1. Cs3Ag2Pb2Cl9 (cesium silver lead chloride) in Cmce, orthorhombic: r2SCAN energy relative to the most stable decomposition products 16 meV atom⁻¹
2. Ge2TeSe in R3m: r2SCAN+rVV10 energy relative to the most stable decomposition products 16 meV atom⁻¹
3. LiPtH (lithium platinum hydride) in P4/mmm, tetragonal: r2SCAN energy relative to the most stable decomposition products 34 meV atom⁻¹, DOS at EF 0.20 per eV per atom
4. LiGe2P2 in R-3m, rhombohedral: r2SCAN+rVV10 energy relative to the most stable decomposition products 38 meV atom⁻¹, DOS at EF 0.21 per eV per atom
5. GaSiS in R-3m, rhombohedral: r2SCAN+rVV10 energy relative to the most stable decomposition products 28 meV atom⁻¹
6. Li3YBi2Se2S4 in P-3m1: r2SCAN+D4 energy relative to the most stable decomposition products 10 meV atom⁻¹
7. NaCdP (sodium cadmium phosphide) in P63/mmc, hexagonal: r2SCAN+rVV10 energy relative to the most stable decomposition products 65 meV atom⁻¹
8. NaHfRuH6 (sodium hafnium ruthenium hydride) in R3, rhombohedral: r2SCAN energy relative to the most stable decomposition products 60 meV atom⁻¹, DOS at EF 0.32 per eV per atom
9. SrCa4 in P63/mmc: r2SCAN+rVV10 energy relative to the most stable decomposition products 16 meV atom⁻¹, DOS at EF 1.02 per eV per atom
10. Sr-Mg-Zn compound SrMg4Zn in Cmcm, orthorhombic: r2SCAN energy relative to the most stable decomposition products 15 meV atom⁻¹
11. Mg2Ir3Ge (magnesium iridium germanide) in P63/mmc, hexagonal: r2SCAN energy relative to the most stable decomposition products 32 meV atom⁻¹, DOS at EF 0.67 per eV per atom
12. LiBeB2N3 in Cm, monoclinic: r2SCAN energy relative to the most stable decomposition products 19 meV atom⁻¹
13. Th-Fe compound ThFe5 in P6/mmm, hexagonal: r2SCAN energy relative to the most stable decomposition products 17 meV atom⁻¹, DOS at EF 0.70 per eV per atom
14. ThRh2Ge2 (thorium rhodium germanide) in I4/mmm, tetragonal: r2SCAN energy relative to the most stable decomposition products 23 meV atom⁻¹, DOS at EF 0.64 per eV per atom
15. LaBr3(ClO2)2 in C2/m, monoclinic: r2SCAN energy relative to the most stable decomposition products 277 meV atom⁻¹
16. LiGe2N3 in Imm2, orthorhombic: r2SCAN+rVV10 energy relative to the most stable decomposition products 31 meV atom⁻¹
17. Sr3Pb5TeBr14 in Imm2: HSE06+D3 energy relative to the most stable decomposition products 30 meV atom⁻¹
18. Li2Ca3Ge2Te6 in R-3m, rhombohedral: r2SCAN+rVV10 energy relative to the most stable decomposition products 68 meV atom⁻¹
19. Pd2CuH3 (palladium copper hydride) in Imm2, orthorhombic: r2SCAN energy relative to the most stable decomposition products 57 meV atom⁻¹
20. Hg3In2Se5I2 in P1, triclinic: r2SCAN+rVV10 energy relative to the most stable decomposition products 24 meV atom⁻¹
21. BaPd3Ga2 in P6/mmm: r2SCAN energy relative to the most stable decomposition products -53 meV atom⁻¹, DOS at EF 0.22 per eV per atom
22. Mg3Ti5C2O4 in P3m1, trigonal: r2SCAN energy relative to the most stable decomposition products 32 meV atom⁻¹
23. CaBi2Br2 (calcium bismuth bromide) in P-3m1, trigonal: r2SCAN+rVV10 energy relative to the most stable decomposition products 50 meV atom⁻¹
24. BaB2C5 in C2: r2SCAN energy relative to the most stable decomposition products 16 meV atom⁻¹, cohesive energy of the solid 6.82 eV atom⁻¹